First-principles data

[r²SCAN] Pd₃In₂Ga₂ (space group Immm, no. 71): atomic volume = 17.6 Å³ per atom
[r²SCAN] CsTlW₂O₈ (space group P3̄m1, no. 164): atomic volume = 21.1 Å³ per atom
[r²SCAN] Ba₃SrAu₄ (space group Im3̄m, no. 229): atomic volume = 30.7 Å³ per atom
[r²SCAN] KFeZrS₃ (space group Cmcm, no. 63): atomic volume = 21.9 Å³ per atom
[r²SCAN] TiNbCAs (space group P6̄m2, no. 187): atomic volume = 13.8 Å³ per atom
[r2SCAN+U+rVV10] K2FeBr4 (space group P-1): atomic volume = 32.5 Å³ per atom
[r²SCAN] SrYPd₄In₂ (space group P6̄m2, no. 187): atomic volume = 21.7 Å³ per atom
[r2SCAN+rVV10] Ce5CmP6 (space group C2/m): atomic volume = 25.3 Å³ per atom
[r²SCAN] Na3Ce2PuS6 (space group C2/m): atomic volume = 24.6 Å³ per atom
[r²SCAN] CaPd₆Bi₂ (space group P3̄m1, no. 164): atomic volume = 18.9 Å³ per atom
[r²SCAN] Sr₂Ir₃PtSi₄ (space group P4̄m2, no. 115): atomic volume = 17.7 Å³ per atom
[r²SCAN] Zn₂Ga₃Al (space group P2₁/m, no. 11): atomic volume = 18.1 Å³ per atom